Crystal	Space group	Case	Theory	Remark	Result
gallium zinc oxide (amorphous, 5 Ga per 1 Zn)	-	O atom (bonded to 3 Ga; 2.67 Å from the defect) at an O vacancy holding one H (charge -1; as H on metal; the missing O was bonded to 2 Ga and 1 Zn; nearest metals Ga at 1.4 Å, Ga at 1.8 Å, Zn at 2.8 Å, Ga at 3.2 Å and Ga at 3.3 Å)	HSE06 on r2SCAN geometries	such values missed their lab check; a learned potential made the glass; metals trap two of the electrons	C_Q (e²qQ/h) of ¹⁷O 5.98 MHz
B-Nb2O5	-	tungsten replacing niobium	DD-RSH-CAM	spin-orbit coupling matters here, and is left out; less sure for a partly filled d or f shell; a lower state may be missing	(+1/0) thermodynamic transition level below the conduction band edge 0.79 eV; (0/-1) thermodynamic transition level below the conduction band edge 0.30 eV
freestanding (101)-oriented Hf0.5Zr0.5O2 thin film 8 cation layers thick, cut from the ferroelectric orthorhombic Pca2_1 phase	-	c-axis polarization, alternating hafnium and zirconium planes, HCl uptake of 3 per 37 Å² per side	r2SCAN+rVV10	not checked against measurements; it may have no barrier to the lower form; only metastable	average cation Bader charge in cation layer 7 (counted from the positive polar surface) 2.69 e; average cation Bader charge in cation layer 8 (counted from the positive polar surface) 2.61 e
amorphous In-Ga-Zn-O (In:Ga:Zn = 3:1:2)	-	O atom (bonded to 1 In, 1 Ga and 1 Zn; to 1 In, 1 Ga and 2 Zn without the defect; 2.91 Å from the defect) at an O vacancy holding two H (charge +2; as one H on metal and a hydroxyl; the missing O was bonded to 1 In and 2 Zn; nearest metals Zn at 1.9 Å, Zn at 2.0 Å, In at 2.1 Å, In at 3.3 Å and Ga at 3.4 Å)	LAK on r2SCAN geometries	such values missed their lab check; a learned potential made the glass	C_Q (e²qQ/h) of ¹⁷O 4.11 MHz
amorphous In-Ga-Zn-O (In:Ga:Zn = 1:4:1)	-	O atom (bonded to 1 In and 2 Ga; 2.61 Å from the defect) at interstitial H (charge -1; as H on metal; nearest metals Zn at 1.7 Å, In at 1.8 Å, Ga at 2.8 Å, Ga at 2.9 Å and Ga at 3.4 Å)	HSE06 on r2SCAN geometries	such values missed their lab check; a learned potential made the glass; usually not the lowest form at this charge	C_Q (e²qQ/h) of ¹⁷O 4.67 MHz
H at the Σ5 (210)[001] symmetric tilt grain boundary in fcc Au	-	one solute atom per 0.76 nm²	PBEsol	only its sign in r2SCAN was checked against measurements	change in Griffith work of interfacial separation per solute atom (Rice-Wang, negative if embrittling), solute at the energetically preferred site on either fracture surface -0.55 eV
fluorinated monoclinic ZrO2(001), with 7.5 bridging F per nm²	-	etch step *ZrF2 + *O + HF(g) + H2O(g) → *ZrF2-F + *O-H + H2O(g) (HF splitting its H-F bond over ZrF2 and O, with H2O as the proton's relay), 1.07 nm² cell	HSE06-D3(BJ)//r2SCAN+rVV10	not checked against measurements; no saddle was found; the barrier from the intact adsorbed state is unknown	max(E_later − E_earlier) over all pairs of states on the reaction pathway, desorption included 0.63 eV
clean GaAs(110)	-	reaction Ga(CH3)3(g) → Ga(CH3)2* + CH3* (dissociative adsorption; Ga(CH3)2 goes to the As atom and CH3 to the Ga atom) at two top atoms that face each other across a trough (bare Ga and bare As), 1.35 nm² cell	r2SCAN+rVV10	this method missed its lab check on barriers; a lower path may exist; no saddle was found	Ea (relative to the path's starting point) 0.00 eV
lone Ni ad-atom on Mg(0001)	-	-	r2SCAN+rVV10	this method missed its lab check on barriers; the adatom is metastable, as it's lower once it enters or rearranges the surface	lowest-barrier direction's hop activation energy 0.078 eV
gas-phase reaction AlH(CH3)2 + (CH3)2NNH2 → AlH(CH3N(CH3)NH)(CH3) + CH4	-	-	ωB97M-V//ωB97X-D3(BJ)	-	κ_Eck at 100 °C for the highest-lying TS 3.1; κ_Eck at 200 °C for the highest-lying TS 2.1; κ_Eck at 300 °C for the highest-lying TS 1.7; κ_Eck at 400 °C for the highest-lying TS 1.5
indium zinc oxide (amorphous, 1 In per 2 Zn)	-	Zn atom (neighbours O at 1.98, 1.99, 1.99 and 2.08 Å; H at 1.83 Å; nearest metal Zn at 2.91 Å; 1.83 Å from the defect) at interstitial H (charge -1; as H on metal; nearest metals Zn at 1.8 Å, In at 1.9 Å, In at 2.3 Å, Zn at 2.8 Å and Zn at 3.2 Å)	r2SCAN ΔSCF	not checked against measurements; a learned potential made the glass; usually not the lowest form at this charge; includes a lasting rearrangement of the glass; without the cell's charged background, about 0.2 eV higher per unit of positive charge	Zn 2p XPS binding energy shift vs. the mean over Zn atoms in the defect-free film -0.10 eV
gaseous MgCp(NHtBu)	-	name: (tert-butylamido)(cyclopentadienyl)magnesium	binary-encounter-Bethe (BEB) theory on Hartree-Fock orbitals with an ωB97M-V threshold	this method missed its lab check	maximum of the total ionization cross section σ_ion(E) for electron collisions 26.6 Å²
Sr-Hf co-doped wurtzite AlN with 8.33% Sr and 8.33% Hf on the cation sites	-	zero stress, one Al40Sr4Hf4N48 SQS supercell, coherent switching path through the planar layered-hexagonal structure	PBEsol	the same calculation in r2SCAN+rVV10 missed its lab check; real films switch at far lower fields	intrinsic coercive field for forward switching, from the steepest slope of the energy path 30.2 MV/cm; intrinsic Ec from the steepest slope of the path (backward) 23.7 MV/cm
ferroelectric TaLiO3	R3c	silver replacing tantalum, best-case growth conditions for incorporation, μ_Ag = 0 eV and μ_Ta = -8.51 eV with the elemental standard states as zero	r2SCAN with HSE06 band edges	not checked against measurements	defect formation energy ΔHD,q (q = +4, EF = EV) 1.42 eV; defect formation energy ΔHD,q (q = +3, EF = EV) 2.33 eV; defect formation energy ΔHD,q (q = +2, EF = EV) 3.27 eV; defect formation energy ΔHD,q (q = +1, EF = EV) 4.83 eV; defect formation energy ΔHD,q (q = 0, EF = EV) 5.05 eV; defect formation energy ΔHD,q (q = -1, EF = EV) 6.93 eV
C	Fd-3m	Be on C's site, charge -1, spin 1/2, about C3v symmetry, nucleus: C with 3 C at 1.50 to 1.53 Å and 1 Be at 1.63 Å, 2.72 Å from the atom with the most spin, mean of 3 alike	HSE06	-	A(¹³C) principal value (smallest in magnitude) 5.82 MHz; middle principal component of the carbon-13 HFC tensor (ordered by magnitude) 6.01 MHz; largest-magnitude principal component of the carbon-13 HFC tensor 22.9 MHz; core-polarization correction to the ¹³C Fermi-contact hyperfine coupling -5.61 MHz
P-4m2 phase of Si3Ge with beryllium substituted for 2.08% of its silicon atoms (7.5×10²⁰ dopants per cm³)	-	ordered alloy, neutral dopants (periodic supercell), site neighbored by 2 Si and 2 Ge, pristine r2SCAN lattice, site symmetry mm2, spin-orbit coupling excluded	LAK on r2SCAN geometries	the same calculation in HSE06 missed its lab check; another form is close in energy, and other methods may prefer it	theoretical band-gap change ΔEg for jellium hole doping of the pure host to the same carrier concentration 0.030 eV; m*_opt (undoped host + jellium, same hole concentration) 0.391 m_e; bare plasma energy of the undoped host with the same number of holes in jellium 2.30 eV
hydrogen-passivated (2×1) reconstruction of the germanium (001) surface, outside the reaction site	-	reaction Si2H6(g) → SiH3* + SiH3* (dissociative adsorption; SiH3 goes to the Ge atom and SiH3 to the Ga atom) at the two atoms of one dimer (bare Ge and bare Ga), surface cell area 2.56 nm²	transition-state theory on HSE06-D3(BJ)//r2SCAN+rVV10	r2SCAN+rVV10 missed its lab check on barriers	log rate (base 10, s⁻¹ per free site) with the gas at 1 Torr as the initial state, at 300 °C 1.6; log rate (base 10, s⁻¹ per free site) with the gas at 1 Torr as the initial state, at 400 °C 1.7; log rate (base 10, s⁻¹ per free site) with the gas at 1 Torr as the initial state, at 500 °C 1.8; log10 k_ads→TS (k in s⁻¹) at 300 °C 7.3; log10 k_ads→TS (k in s⁻¹) at 400 °C 8.1; log10 k_ads→TS (k in s⁻¹) at 500 °C 8.6
Ti substituting for Al at the coincidence interface of Al-terminated θ-CuAl2(001) with TiN(001)	-	one solute atom per 0.72 nm², matched at 1:4 surface cells, rotated by 0°, TiN strained by 0.3% and 0.3%	PBEsol	the same calculation in r2SCAN missed its lab check; an idealized interface, with no sites tried inside the TiN	effect of solute on work of separation, per solute atom, Rice-Wang (positive = cohesion-enhancing, negative = embrittling), TiN-side fracture surface carrying the solute 3.63 eV
monoclinic HfO2(010) sandwiched between TiN(001) electrodes with an excess of 7.5 O atoms/nm²	-	Hf atom (bonded to 7 O at 2.01 to 2.30 Å; 3.1 Å from the defect's centre; 3.1 Å into the monoclinic HfO2(010) from the electrode's outer plane) at interstitial H (2.1 Å into the monoclinic HfO2(010) from the electrode's outer plane) in a stack	r2SCAN ΔSCF	atoms' shifts narrowly missed their lab check; one small model of the interface; the shift's zero is unsure by a few tenths of an eV; the frozen core made Hf's shifts 21% too large in test molecules	Hf 4f core-level binding-energy shift ΔEB from the mean peak position 3 to 5.5 Å from the metal in monoclinic HfO2(010) with the defect absent -0.01 eV
cubic Y2O3	Ia-3	Hf on Y's site next to Si on Y's site, charge -1, C1 symmetry, atom: the defect's Si, with 2 O as neighbours	r2SCAN	-	highest local vibrational mode (LVM) frequency with only this atom allowed to move 489 1/cm; Einstein wavenumber along the intermediate principal axis (all other atoms fixed) 417 1/cm; single-atom vibrational frequency in the softest direction with all other atoms frozen 215 1/cm
β-Ga2O3	C2/m	Be on Ga's site next to a vacancy of O, charge +1, at a 4-fold site of Ga and a 3-fold site of O, Cs symmetry, local vibrational mode: the highest of 2	r2SCAN	its lab check passed, but had no case like this	harmonic vibrational frequency 933 1/cm
O vacancy in the near-interface region of Al-doped HfO2/SiO2 on Si(001)	-	0.8 Å into the amorphous SiO2 from interface 2, the first interface of SiO2 with HfO2, total charge 0, reaction: Si-Si + H2 → Si-H + H-Si	r2SCAN+rVV10 + transition-state theory with a kT/h prefactor	one path at one site in one model; may include a change elsewhere in the stack; not checked against measurements	log10 of the ZPE-corrected forward rate constant in s⁻¹ at 125 °C -20.7; log10 of the ZPE-corrected forward rate constant in s⁻¹ at 400 °C -6.7; log10 of the reverse-reaction rate per second with zero-point vibrational energy correction, 125 °C -22.2; log10 of the reverse-reaction rate per second with zero-point vibrational energy correction, 400 °C -7.6
regular Si-N bond near the Si3N4/Si(001) interface	-	0.5 Å into the Si from interface 1, total charge 0, reaction: among the atoms of Si-N + HF, a step that breaks F-H and forms Si-F and N-H	RPBE	one path at one site in one model; not checked against measurements	EIS relative to neutral site + HF(g) 0.56 eV; EFS − E(site⁰) − E(HF, gas) 0.54 eV
alpha-quartz SiO2	P3221	hafnium replacing silicon next to a sodium interstitial, charge +1, atom: Na with 6 O at 2.23 to 2.48 Å and 2 Si at 2.81 to 2.87 Å, part of the defect	r2SCAN ΔSCF	such values missed their lab check, which had only other elements	Na 1s XPS chemical shift vs. interstitial Na (q = +1) 0.01 eV; initial-state contribution to the Na 1s core-level shift relative to interstitial Na in charge state +1 0.03 eV; core-hole screening contribution to the Na 1s binding-energy shift with respect to the sodium interstitial with charge +1 -0.02 eV
lone Cr adatom on a suspended 1H-MoS2 sheet, one layer thick, strained 2% in biaxial tension, with two nearest S vacancies on opposite surfaces	-	-	rev-vdW-DF2 on r2SCAN+rVV10 geometries	the same calculation in r2SCAN+rVV10 missed its lab check	Eb at the lowest-energy site, relative to the free atom (positive = bound) 2.82 eV; energy change from an adatom on the pristine sheet to the most stable site -1.37 eV
WSi2	I4/mmm	iridium diffusing by the vacancy mechanism, replacing tungsten, with a tungsten-site vacancy as its partner	r2SCAN	-	QTAIM charge of Ir in the ground-state configuration -1.25 e; local magnetic moment on Ir in the most stable configuration 0 μ_B; relaxation volume Ω_rel of the lowest-energy state -3.6 Å³; minimum Ir-Si distance in the ground state 2.60 angstrom; minimum Ir-W distance in the ground state 3.15 angstrom
wurtzite GaN	-	boron replacing gallium next to iron replacing gallium, μ_tot(q = +1) = 4 μB, μ_tot(q = 0) = 5 μB	DD-r2SCAN	may be a broken-symmetry spin state; from an extrapolated curve; such barriers missed their lab check, and real ones can be far lower	Marcus barrier for electron capture in charge state +1 1.02 eV; ΔEb for hole capture, q = 0 (classical, from potential energy curves along the configuration coordinate) 0.14 eV; non-radiative hole-capture barrier by Marcus theory, starting from charge state 0 0.05 eV
the reaction PO* → O* + P* on Pt(111)	-	-	harmonic transition-state theory on rev-vdW-DF2	this method missed its lab check on barriers	log10(kf/s⁻¹) at 200 °C -9.9; log10(kf/s⁻¹) at 300 °C -6.0; log10(kf/s⁻¹) at 400 °C -3.2; log10 kb (s⁻¹ per site, unit coverages) at 300 °C 3.4
orthorhombic (Pca2_1) Hf0.5Zr0.5O2(001) ferroelectric capacitor with O-terminated RuO2(100) electrodes at zero bias	-	8 cation planes thick, ordered alloy, rutile RuO2 strained to fit the film, abrupt single-domain model, polarization counted from cubic fluorite, with 1/2 O removed and 1/2 F added for each outermost cation at its top interface, polarized away from the top interface	TASK on r2SCAN+rVV10 geometries	not checked against measurements; sensitive to spin; sensitive to spin in the reference capacitor; the reference film became distorted at an interface	change in conduction band offset at the top electrode relative to the stoichiometric interface -0.61 eV
Al2MgO4 spinel	Fd-3m	silver interstitial	DD-RSH-CAM	a lower state may be missing; the carriers may be the host's own; a charge may not be stable; a further charge may be stable; this method missed its lab check	maximum stable charge state 5 e
Ru at the Σ27 (115)[1-10] symmetric tilt grain boundary in fcc Cu	-	1.0 solute atoms per nm²	PBEsol	the same calculation in r2SCAN missed its lab check; may depend on the cell's size	min. E_seg, E(most stable segregation site) − E(most stable site in bulk Cu) -0.19 eV
first transition state in the aqueous cleavage of the Si-O bond of Si(OSiH3)2(O⁻)-OSiH3 (a cluster model of SiO2 in an alkali) by H3PO4	-	3 further explicit waters, etchant at 1 mol/L, associative path; at this point: Si-O forms	B3LYP-D4/C-PCM	-	Si–O distance to the leaving group 1.642 angstrom; abs(ν_imag) 103 1/cm; internuclear distance of the nascent Si–O bond 2.291 angstrom; attack angle relative to the bond to the leaving group 80 degrees